When a nanosheet of WTaS3Se (space group Cm, No. 8) (1 ML) is calculated with HSEsol (remark: doubtful), the vacuum work function is 6.09 eV.
We ran DFT (PBEsol) on CoScP(010) surface (space group Pnma, No. 62) (film 7.4 angstroms in thickness) and found that its vacuum work function is 4.04 eV.
When the (10-10) surface of Y2Pt3Cu (space group P63/mmc) (14.1 Å film) is calculated with r2SCAN+SOC, the vacuum work function is 3.47 eV.
When ScCaSb(100) surface (space group I4/mmm, No. 139) (film 4.5 angstroms in thickness) is calculated with vdW-DF-cx, the vacuum work function is 2.12 eV.
When a nanosheet of GaNi3Te2 is calculated with DFT (PBEsol), the vacuum work function is 4.26 eV.
We ran HSE06 hybrid DFT on NbTi2C2N(110) surface (space group I4mm, No. 107) (film 13.0 angstroms in thickness) and found that its vacuum work function is 3.49 eV.
We ran LDA+SOC on Al4Fe3(100) surface (space group I4/mmm, No. 139) (film 4.5 angstroms in thickness) and found that its vacuum work function is 4.44 eV.
We ran DFT (PBEsol) on a (100) film of Co2N (about 8 Å thick, with Ir for the outermost Co) and found that its vacuum work function is 5.29 eV.
We ran HSE12s on AlZn2Ba(11-20) surface (space group R-3m, No. 166) (film 6.6 angstroms in thickness) and found that its vacuum work function is 3.22 eV.
When a slab model of the (11-20) surface of SnAuNiSb (thickness: approx. 10 Å, indexing: ordered cell, substitution: In for outermost Sn) is calculated with rev-vdW-DF2, the vacuum work function is 4.73 eV.
We ran DFT (PBEsol) on a slab model of the (100) surface of CuRuCaSi2 (about 8 Å thick, with magnesium in place of the outermost calcium) and found that its vacuum work function is 4.48 eV.
We ran HSE06 hybrid DFT on Zn3Ni4Mn2(001) surface (space group C2/m, No. 12) (film 14.7 angstroms in thickness) (remark: doubtful) and found that its vacuum work function is 4.00 eV.